crystal	space group	system	functional	remark	result	lab value
rhombohedral SnSb<sub>2</sub>Te<sub>4</sub>	R-3m	-0.5% uniaxial strain along [1-100]	r2SCAN+rVV10	-	lowest zone-centre optic mode frequency (negative when imaginary) 33.22 cm-1	-
CaMg5As4	P-3m1	-	LDA	-	average volume per atom 21 A^3/atom	-
tetragonal MgGa<sub>2</sub>Te<sub>4</sub>	I-4	-	MS1	-	harmonic average of the effective mass of holes over crystal directions 0.339 m_e	-
monoclinic Ba<sub>2</sub>LaZrO<sub>6</sub>	C2/m	-1.6% uniaxial strain along [010]	r²SCAN	-	average volume per atom 17 A^3/atom	-
orthorhombic Ba<sub>2</sub>CoO<sub>3</sub>	Immm	-	CHGNet 0.3.0 (machine-learned potential)	-	average volume per atom 18 A^3/atom	-
tetragonal Sc<sub>2</sub>ZrIn	P4/mmm	-1% biaxial strain in the (001) plane	GGA-PBEsol	without LO-TO splitting	highest Γ-point phonon frequency 210 cm-1	-
monoclinic Zn<sub>7</sub>S<sub>2</sub>Se<sub>2</sub>Te<sub>3</sub>	C2/m	on the lattice of Sn7S2Se2Te3	r²SCAN	doubtful: the gap is so narrow that the bands may be crossed or inverted	theoretical direct band gap 0.189 eV	-
As2Se3	C2/m	-3% uniaxial strain along [100]	HISS	-	theoretical direct band gap 1.296 eV	unstrained As2Se3 (phase not stated): smallest direct gap = 2.2 eV (single crystal, optical absorption and photoconduction)
tetragonal ordered GaP<sub>0.2</sub>As<sub>0.8</sub>	I-4m2	-1.6% biaxial strain in the (001) plane	PET-MAD-S 1.6 (machine-learned potential)	-	lowest zone-centre optic mode frequency (negative when imaginary) 62.20 cm-1	-
tetragonal SrMg<sub>2</sub>InSn	I4mm	-	PET-OMAD-S (machine-learned potential)	-	E<sub>form</sub> -0.4 eV per atom	-
cubic Y<sub>3</sub>TiO	Pm-3m	on the lattice of Y3ZrO	HSE	-	theoretical bandgap 0.0 eV	-
tetragonal LaIrAs	I4<sub>1</sub>md	+2% biaxial strain in the (100) plane, other dimensions held	PET-MAD-S 1.6 (machine-learned potential)	-	strain-induced change in total energy 13.85 meV per atom; mean in-plane stress σ<sub>∥</sub> (positive = tensile) 4.766 GPa	-
V<sub>2</sub>AlC MAX phase	-	-	GGA-PBEsol	-	theoretical bandgap 0.0 eV	band gap = 0 eV (MAX phase, a metal, no gap)
RbAlTe2	C2/c	-	r²SCAN	-	m<sub>e</sub>* 0.75 m_e	-
tetragonal Ti<sub>2</sub>NiGa	P4/mmm	on the lattice of Sc2NiGa	GGA-PBEsol	-	DOS within ~0.2 eV of E<sub>F</sub> 1.364 states/eV per atom; mean Fermi velocity ⟨v<sub>F</sub>⟩ 1.742 10⁵ m/s; spin polarization around the Fermi energy 9.15 %; largest single-site spin moment (m<sub>max</sub>) 0.311 μ_B; Drude plasma energy ħω_p averaged over directions 3.135 eV; in-plane Drude plasma frequency 3.303 eV	-
V2B3	Cmcm	+2% uniaxial strain along [100]	PET-OMat-S (machine-learned potential)	-	lowest zone-centre optic mode frequency (negative when imaginary) 181.8 cm-1	-